| crystal | space group | case | method | remark | result | expt. |
|---|---|---|---|---|---|---|
| alpha-stannous sulfide | - | atomically thin sheet, 1 layer | DFT-LDA | - | conduction band minimum below the vacuum level 3.39 eV | SnS (Pnma): electron affinity 3.65 eV (single crystal, 300 K, XPS and IPES) |
| In5P3AsSb | Cm | neutral As antisite on the P site (site 2 of 3), 30-atom cell, from the pure elements | GGA-PBE | - | defect formation enthalpy ΔHf -0.05 eV | - |
| TiCoGe | P31m | - | SevenNet-0 (machine-learned potential) | - | E_f -0.65 eV/atom | - |
| SnWO4 | I41md | neutral Sn vacancy, 24-atom cell, from the pure elements | PET-OMAD-S (machine-learned potential) | - | defect formation enthalpy ΔHf 0.19 eV | - |
| SnBiSbTe4 | R3m | atomically thin sheet, 2 layers | r2SCAN meta-GGA | - | computed VBM–CBM gap 0.59 eV | - |
| rutile vanadium(IV) oxide | P4_2/mnm | (001) slab, 7.1 Å film | GGA-PBEsol | doubtful: it includes the strain energy of another functional's geometry | E_surf 1.41 J/m2 | - |
| ScGeSbTe4 | R3m | atomically thin sheet, 1 layer | rSCAN | doubtful | conduction band minimum below the vacuum level 4.57 eV | - |
| Ru2FePb | Fm-3m | (110) slab, 4.4 Å film | GGA-PBEsol | - | average distance from each atom to its closest neighbor 2.513 angstrom; film thickness measured between the outermost atomic centers 3.473 angstrom; smallest interatomic separation 2.400 angstrom | - |